a-Al<sub>2</sub>O<sub>3</sub> on a-InGaZnO<sub>4</sub>, O atom (bonded to 1 Ga at 1.80 Å and 2 Zn at 1.98 to 2.00 Å; 3.3 Å from the defect's centre; 1.2 Å into the amorphous InGaZnO4 from the interface) at an O vacancy with added N (charge +3; spin moment 2 μB; 2.7 Å into the amorphous InGaZnO4 from the interface) in a stack; HSE06 ΔSCF (remark: atoms' shifts narrowly missed their lab check; one small model of the interface; the mean of any spin-split line; includes a wider rearrangement of the stack; atoms move off their sites); ΔBE(O 1s) vs. the interior mean of defect-free amorphous InGaZnO<sub>4</sub>: 1.13 eV
the aqueous cleavage of the Si-Ge bond of Si(GeH3)(OH)2-GeH3 (a cluster model of SiGe) by F⁻, 3 further explicit waters, etchant at 1 mol/L, associative path; LC-ωPBE-D3(BJ)/SMD//B3LYP-D4 (remark: this method missed its lab check; the change with temperature is unreliable; ωB97M-V's barriers for Ge and SiGe are far above those from measured etch rates); log10 of the reaction rate per bond in 1/s from the Eyring equation at 80 °C with 1 M etchant: 3.8
initially bare monoclinic ZrO2(-111), after adsorbing 10.5 HCl per nm², removal of one surface atom as ZrCl4(g), 1.33 nm² cell; HSE06//r²SCAN+rVV10 (remark: not checked against measurements; a rebuilt layer, which a real surface needn't reach; an upper bound); lowest removal energy found among the sites, with any ligands supplied by the surface: 1.39 eV
CH<sub>3</sub>CCH on the Sc/Si-terminated ScSi(010) surface (c < a < b setting); detailed balance with unit sticking on RPBE//rev-vdW-DF2 (remark: the same calculation in rev-vdW-DF2 missed its lab check on binding energies); lg(k<sub>des</sub>/s⁻¹) at T = 200 °C: 7.9; lg(k<sub>des</sub>/s⁻¹) at T = 300 °C: 9.5; lg(k<sub>des</sub>/s⁻¹) at T = 400 °C: 10.7
isolated system of one neutral beryllium atom and one neutral potassium atom, lowest-energy electronic state found; scalar-relativistic r²SCAN; energy spacing of the two most stable electronic configurations identified at an interatomic distance of 2.4 Å: 0.15 eV; energy spacing of the two most stable electronic configurations identified at an interatomic distance of 2.6 Å: 0.08 eV; energy spacing of the two most stable electronic configurations identified at an interatomic distance of 2.8 Å: 0.27 eV; energy spacing of the two most stable electronic configurations identified at an interatomic distance of 3 Å: 0.43 eV
wurtzite indium mononitride, magnesium substitutional on indium (Mg<sub>In</sub>); DFT-HSE06 (remark: this method missed its lab check); highest thermodynamically stable charge state: 0.00 e; lowest stable charge state: -1 e
formation of Ti(OH)<sub>3</sub>(OS(O)<sub>2</sub>(OH)) and Ti(OH)<sub>3</sub>(NH<sub>2</sub>) from Ti(OH)<sub>3</sub>(NHTi(OH)<sub>3</sub>) and H<sub>2</sub>SO<sub>4</sub> in water, pure water as a continuum only, non-dissociated solutes at 1 mol/L; PBE0-D3(BJ)/SMD//B3LYP-D4 (remark: checked against only a few measurements); free energy of reaction ΔG<sub>r</sub> (T = 25 °C): -94.6 kJ/mol
surface reaction CHCHC_ads → CHC_ads + CH_ads on TaSi<sub>2</sub>(10-12), Si termination; r²SCAN+rVV10//rev-vdW-DF2 (remark: the same calculation in rev-vdW-DF2 missed its lab check; the surface itself rearranges; a much lower path may exist); activation barrier relative to the adsorbed reactant: 1.99 eV